Simulation summary

a system of two uncharged La atoms in free space (lowest electronic state found, head-on collision, vs. center-of-mass energy) was studied in scalar-relativistic Hartree-Fock (remark: not checked against measurements), where its apsis of the collision at 1 eV equals 2.459 Å, its apsis of the collision at 3 eV equals 2.271 Å, its apsis of the collision at 10 eV equals 1.987 Å, its apsis of the collision at 30 eV equals 1.699 Å, its apsis of the collision at 100 eV equals 1.369 Å and its apsis of the collision at 300 eV equals 1.042 Å. Within scalar-relativistic r2SCAN, an isolated system of one neutral silicon atom and one neutral strontium atom (lowest electronic state found, head-on collision, vs. center-of-mass energy) (remark: not checked against measurements) is found to have an apsis of the collision at 1000 eV of 0.515 Å and an apsis of the collision at 3000 eV of 0.3377 Å. Within scalar-relativistic r2SCAN, an isolated system of one neutral manganese atom and one neutral yttrium atom (lowest electronic state found, head-on collision, vs. center-of-mass energy) (remark: not checked against measurements) is found to have an apsis of the collision at 1000 eV of 0.582 Å and an apsis of the collision at 3000 eV of 0.4026 Å. Within scalar-relativistic ωB97M-V, an isolated pair of neutral N and Hf atoms (lowest electronic state found, head-on collision, by centre-of-mass energy) (remark: not checked against measurements; lacks spin-orbit coupling, which matters here) is found to have an apsis of the collision at 1 eV of 1.334 Å, an apsis of the collision at 3 eV of 1.294 Å, an apsis of the collision at 10 eV of 1.196 Å, an apsis of the collision at 30 eV of 1.048 Å and an apsis of the collision at 100 eV of 0.848 Å. Within scalar-relativistic CCSD(T), an isolated pair of neutral Zn and Ge atoms (lowest electronic state found, head-on collision, by centre-of-mass energy) (remark: not checked against measurements) is found to have an apsis of the collision at 1 eV of 1.868 Å, an apsis of the collision at 3 eV of 1.730 Å, an apsis of the collision at 10 eV of 1.503 Å, an apsis of the collision at 30 eV of 1.259 Å, an apsis of the collision at 100 eV of 1.003 Å and an apsis of the collision at 300 eV of 0.795 Å. an isolated system of one neutral nitrogen atom and one neutral gallium atom (lowest electronic state found, head-on collision, vs. center-of-mass energy) was studied in scalar-relativistic PBE0 (remark: not checked against measurements), where its apsis of the collision at 1000 eV equals 0.3795 Å and its apsis of the collision at 3000 eV equals 0.2354 Å. an isolated system of one neutral boron atom and one neutral selenium atom (lowest electronic state found, head-on collision, vs. center-of-mass energy) was studied in scalar-relativistic PBE0 (remark: not checked against measurements), where its apsis of the collision at 1 eV equals 1.323 Å, its apsis of the collision at 3 eV equals 1.279 Å, its apsis of the collision at 10 eV equals 1.172 Å, its apsis of the collision at 30 eV equals 1.005 Å, its apsis of the collision at 100 eV equals 0.756 Å and its apsis of the collision at 300 eV equals 0.540 Å. Within scalar-relativistic r2SCAN, an isolated system of one neutral lithium atom and one neutral chromium atom (lowest electronic state found, head-on collision, vs. center-of-mass energy) (remark: not checked against measurements) is found to have an apsis of the collision at 1000 eV of 0.2573 Å and an apsis of the collision at 3000 eV of 0.1443 Å.